Computed values

Formula; Symmetry; Theory; C33 [GPa]; C44 [GPa]; C66 [GPa]
PrRu4P12; Im-3; r2SCAN+rVV10; 325; 113; 113